Hg₄CdO₅ [C2] by hybrid DFT (HSE06) => computed band gap 2.22 eV